{"formula": "Cu4Ge", "sg": "I4/m", "xc": "HSE", "bulk modulus B [GPa]": 125}
{"formula": "tetragonal PtTa2", "sg": "I4/mcm, tetragonal", "xc": "PET-MAD-S 1.6 (machine-learned potential)", "bulk modulus B [GPa]": 215}